Calculated properties

According to LAK on r2SCAN geometries, an In atom (bonded to 5 O; 2.60 Å from the defect) at interstitial H (charge +1; as a hydroxyl; nearest metals In at 2.6 Å, In at 2.6 Å, Zn at 3.7 Å, Zn at 3.7 Å and Zn at 3.8 Å) in low-density amorphous InGaZnO$_{4}$ (4.75 g/cm³) (remark: such values missed their lab check, which had only other elements; a learned potential made the glass; the sign means little, as η is near 1) has a C_Q (e²qQ/h) of ¹¹⁵In of -182 MHz.